Task: estimate the r2SCAN+D3(BJ) result for a neutral vacant zinc site (site 1 of 3) in rhombohedral Cd2Zn3SSe4 (R3m) (30 atoms per supercell, pure elements as reference) (remark: doubtful: it includes the strain energy of another functional's geometry).
Answer: formation energy 3.8 eV

Q: What does DFT (LDA) give for the neutral oxygen self-interstitial in monoclinic Sn3GeO8 (Cm) (36 atoms per supercell, pure elements as reference) (remark: doubtful: it includes the strain energy of another functional's geometry)?
A: The formation energy is 1.1 eV.

Q: What does DFT (r2SCAN) give for a neutral Al vacancy (site 2 of 2) in Ga2Al4P3Sb3 (P-4m2) (24-atom cell, from the pure elements)?
A: The formation energy is 3.4 eV.

Task: estimate the SevenNet-0 (machine-learned potential) result for a neutral vacant aluminum site (site 2 of 2) in orthorhombic Ga4Al3P7 (Imm2) (28 atoms per supercell, pure elements as reference).
Answer: formation energy 3.5 eV